Computed values

- Rb₂Pt₃CmS₆ (Fmmm): r2SCAN+rVV10 average Bader volume per Rb atom 27.0 Å³, average Bader volume per Pt atom 21.7 Å³, average QTAIM atomic volume of Cm 18.5 Å³, average Bader volume per S atom 26.4 Å³
- SrSnS2 (Cm): r2SCAN+rVV10 effective hole mass parallel to b 0.12 m_e, hole effective mass at 5° from [101] 0.20 m_e, hole effective mass at 5° from [10−1] 0.32 m_e
- VNiIr (Cm): r²SCAN volume dependence of the magnetic moment, ∂ln m/∂ln V 12.2, bulk modulus −V(∂P/∂V) 273 GPa
- NiGeP₃ (Cc): r²SCAN density of electronic states at εF 0.31 per eV per atom
- C₁₁H₉F₃RuS (P-1): r2SCAN+rVV10 occupation n_3p per S atom 3.9, centroid of the occupied S 3p PDOS (E_VBM = 0) -3.21 eV, occupation n_2p per F atom 4.9, centroid of the occupied F 2p PDOS (E_VBM = 0) -6.80 eV
- ScPd₂Au (P4/mmm): r²SCAN DOS(EF) (with SOC) 0.19 per eV per atom
- AuScSnS₃ (Pnma): r²SCAN compression modulus 53 GPa
- BaCrF₄ (C2/m): r2SCAN+U occupation n_5p per Ba atom 5.9, centroid of the occupied Ba 5p PDOS (E_VBM = 0) -11.62 eV, occupation n_3d per Cr atom 4.3, centroid of the occupied Cr 3d PDOS (E_VBM = 0) -0.97 eV, occupation n_2p per F atom 5.8, centroid of the occupied F 2p PDOS (E_VBM = 0) -4.64 eV
- Li₅MgAu₆ (P2/m): r²SCAN ρλ product along the least favorable axis 11.8 ×10⁻¹⁶ Ω m²
- potassium tetrafluoroargentate(II) (P2₁/c): r²SCAN magnetization 0.096 T
- Sr₄LaMn₅O₁₃ (P2/m): r2SCAN+U dNN(Mn–O) 1.86 angstrom, dNN(Sr–O) 2.61 angstrom, dNN(La–O) 2.64 angstrom
- ZrPt₂Zn₃ (P6/mmm): r²SCAN density of electronic states at εF 0.54 per eV per atom
- Pb₆S₅ (C2/m): r2SCAN+rVV10 reflection dip wavelength λ_dip 720 nm, R_min at the reflectivity dip 34 %
- CeB₂O₄F (Pbca): HSE largest sphere-integrated Ce moment magnitude 0.94 Bohr magnetons
- C₁₆H₂₂N₄NiO₁₀S₂ (P-1): r2SCAN+rVV10 magnetization 0.045 T
- HfNF (P2₁/c): r²SCAN elastic constant C44 60.5 GPa, elastic constant C55 41.4 GPa, elastic constant C66 50.5 GPa, elastic constant C15 53.3 GPa, elastic constant C25 15.6 GPa, elastic constant C35 -33.5 GPa